First-principles data

Within HSE06, BiAuO2 [C2/c, No. 15] is found to have a formation energy of -0.64 eV per atom. RaVS3 [Cmc21] was studied in HSE06, where its calculated least direct gap equals 1.97 eV. Ag2GeS3 [Cc, No. 9] was studied in r²SCAN, where its formation energy equals -0.29 eV per atom. In experiments on Ag2GeS3 (Cmc21), the formation enthalpy is -198 kJ/mol (298 K, EMF). antiperovskite Ca3GeN was studied in r²SCAN, intrinsic part, bands filled at 300 K (remark: without its moments), where its spin Hall conductivity in r2SCAN with the spin along its own flow equals 0 ħ/e S/cm and its spin Hall conductivity in r2SCAN equals 100 ħ/e S/cm. Within AMSET without the carriers' screening of phonons (r²SCAN's bands fitted to HSE06's, with spin-orbit coupling), AgHgTeCl [Pbam, No. 55] is found to have a mobility of holes at 600 K by AMSET of 8 cm²/(V s), a Seebeck coefficient with 10¹⁹ holes per cm³ at 600 K by AMSET of 349 μV/K, a mobility of holes at 600 K by AMSET along the second-best axis of 5 cm²/(V s), a rate at which polar phonons scatter holes in the pure crystal at 600 K of 342.4 per ps, a share of polar phonons in the pure crystal's scattering of holes at 600 K of 89 % and a conductivity with 10¹⁹ holes per cm³ at 600 K by AMSET of 12 S/cm. Within HSE06, Al4SbAs3 [P-43m, No. 215] is found to have a calculated least direct gap of 1.36 eV. La2S3 [Pnma, No. 62] was studied in r²SCAN+rVV10, where its lattice thermal conductivity along a at 300 K by the Boltzmann equation in r2SCAN equals 2.64 W/(m K), its lattice thermal conductivity along b at 300 K by the Boltzmann equation in r2SCAN equals 3.85 W/(m K), its lattice thermal conductivity along c at 300 K by the Boltzmann equation in r2SCAN equals 2.05 W/(m K), its free path beyond which half of the heat is carried at 300 K by the Boltzmann equation in r2SCAN equals 21.2 nm, its mean lattice thermal conductivity with one isotope of each element at 300 K by the Boltzmann equation in r2SCAN equals 2.85 W/(m K) and its share of the heat-carrying phonons' scattering that is by four-phonon collisions at 300 K by the Boltzmann equation in r2SCAN equals 4.0 %. Measurements on La2S3 (phase not stated) find a thermal conductivity of 2.3 W/(m K) (293 K). Within r²SCAN, MgBe2Se3 [Cmc21, No. 36] is found to have a volume of 19.9 Å³ per atom. Bi4O4Se3 [Cm, No. 8] was studied in r²SCAN, where its bulk modulus equals 51 GPa. Within evGW0 from r²SCAN, In5As3Se3 [Pmm2, No. 25] is found to have a least direct gap by evGW0 of 1.14 eV. Within AMSET without the carriers' screening of phonons (r²SCAN's bands fitted to HSE06's, with spin-orbit coupling), Mg2GaPN4 [Pmn21, No. 31] is found to have a mobility of electrons at 600 K by AMSET of 55 cm²/(V s), a peak power factor with electrons at 600 K by AMSET of 2.8 μW/(cm K²), a Seebeck coefficient with 10¹⁹ electrons per cm³ at 600 K by AMSET of -213 μV/K, a peak figure of merit with electrons at 600 K for an assumed lattice of 0.15, a mobility of electrons at 600 K by AMSET along the second-best axis of 50 cm²/(V s) and a rate at which polar phonons scatter electrons in the pure crystal at 600 K of 80.0 per ps. Within r²SCAN, AuGe4 [Ccce, No. 68] is found to have a formation energy of 0.28 eV per atom.